Calculated properties

the gas-phase reaction AlMe2(nPr) → AlHMe2 + propene | CCSD(T)//PBE0-D3(BJ) (remark: not checked against measurements) | reaction enthalpy at 298 K 107.0 kJ mol⁻¹